1. Y3Co2Ge7 [Cmmm]: r2SCAN volume-normalized absorption cross section of a small nanosphere in water (400–700 nm) 12 μm²/μm³, volume-normalized absorption cross section of a small nanosphere in water (700–1350 nm) 5.3 μm²/μm³
2. VBaRbS₄ [P2₁/m]: r²SCAN+rVV10 shifted to the HSE06 gap principal refractive index at 589 nm (axis inclined 33° to c) 2.40, refractive index at 589 nm for light polarized at 14° to a 2.57, nb(589 nm) 2.58
3. Ni₄Nb₅P₄ [I4/m]: r2SCAN niobium 4d occupation number per atom 4.4, occupied Nb 4d band center relative to the Fermi level -3.06 eV, nickel 3d occupation number per atom 8.8, occupied Ni 3d band center relative to the Fermi level -2.39 eV, phosphorus 3p occupation number per atom 3.6, occupied P 3p band center relative to the Fermi level -5.52 eV
4. W₂MgO₆ [Pmn2₁]: r²SCAN+U total magnetic moment per atom 0.00 μ_B/atom
5. MgNa₂GeCl₆ [R3]: r2SCAN r2SCAN gap without SOC 4.10 eV
6. PdSc₄Ge₃ [Pmm2]: r2SCAN reflectivity (450 nm) 42 %, reflectivity (550 nm) 46 %, reflectivity (633 nm) 49 %, reflectivity (650 nm) 50 %
7. Ag₅Pt₅Ca₂ [Pmmm]: r2SCAN partial DOS of Ca 3d states at EF per eV and Ca atom 0.11, partial DOS of Pt 5d states at EF per eV and Pt atom 0.42, partial DOS of Ag 4d states at EF per eV and Ag atom 0.044
8. YBa₂B₁₈ [P4/mmm]: r2SCAN barium 5p occupation number per atom 5.9, occupied Ba 5p band center relative to the Fermi level -12.94 eV, yttrium 4d occupation number per atom 1.5, occupied Y 4d band center relative to the Fermi level -4.27 eV, boron 2p occupation number per atom 2.5, occupied B 2p band center relative to the Fermi level -5.20 eV